PET-OMat-S (machine-learned potential) gives Ni2AuCu (Cmmm, No. 65) a lowest zone-centre optic mode frequency (negative when imaginary) of 72.56 cm^-1. LDA (VWN) predicts that Nb6PdRh (Pm-3, No. 200) has an electronic DOS in a window of about ±0.4 eV centered on the Fermi energy of 1.016 states/eV per atom. revTPSS gives ZrSiC2 (P3m1, No. 156) an enthalpy of formation of -0.08 eV atom⁻¹. DFT (LDA) gives Ni2Ga2Sn (P-3m1) a V/N of 14.6 Å^3/atom.